Simulation summary

Calculations on hexagonal Hf6NiP2 (P-62m) with r²SCAN yield a B0 of 151 GPa.
With r²SCAN, we obtain for hexagonal CaEuPd4Tl2 (P-6m2) a Eu 5d PDOS per atom integrated over occupied states of 1.6, a Eu 5d-band center vs. EF (occupied states) of -2.96 eV, a Eu 4f PDOS per atom integrated over occupied states of 6.8, a Eu 4f-band center vs. EF (occupied states) of -0.27 eV, a Pd 4d PDOS per atom integrated over occupied states of 9.4 and a Pd 4d-band center vs. EF (occupied states) of -2.80 eV.
With r²SCAN, we obtain for hexagonal Y2RhAs2 (P63/mmc) a NN Rh–As separation of 2.40 Å and a NN Y–As separation of 2.93 Å.
Calculations on rhombohedral Na4U3NpN8 (R-3m) with r²SCAN shifted to the HSE06 gap yield a n⊥c (λ = 589 nm) of 3.14 and a n (E ∥ c, λ = 589 nm) of 2.32.
Calculations on the Mössbauer hyperfine parameters of 237Np in orthorhombic ScIn2NpO8 (Cmmm) with r²SCAN yield a Np isomer shift δ (vs. NpAl2) of -81 mm/s.
Calculations on ZrPt8Al2 (Immm) with r²SCAN yield a Fermi-level density of states of 0.52 per eV per atom.
With r²SCAN+rVV10, we obtain for orthorhombic Y6AuTe2 (Pnma) an average volume of yttrium atoms by Bader partitioning of 22.8 Å^3, an average volume of gold atoms by Bader partitioning of 40.1 Å^3 and an average volume of tellurium atoms by Bader partitioning of 39.7 Å^3.
Calculations on monoclinic Ta2Ga3Al4 (C2/m) with r²SCAN yield a Ta 5d PDOS per atom integrated over occupied states of 4.4, a Ta 5d-band center vs. EF (occupied states) of -2.36 eV, a Ga 4s PDOS per atom integrated over occupied states of 1.0, a Ga 4s-band center vs. EF (occupied states) of -6.77 eV, a Ga 4p PDOS per atom integrated over occupied states of 2.1 and a Ga 4p-band center vs. EF (occupied states) of -4.24 eV.